Simulation summary

crystal	space group	functional	result
Ti3Hf (20-21) surface	P63/mmc	r2SCAN	work function φ 3.94 eV
SnBe2SiP4	P-4m2	DD-r2SCANH with spin-orbit coupling	Eg^dir − Eg (DD-r2SCANH) 0.31 eV
In5As3Se3	Pmm2	r2SCAN+rVV10	average volume per atom 29.0 Å³ per atom
PbGeTe2 (10-14) surface	R3m	r2SCAN	surface energy σ 0.19 J/m2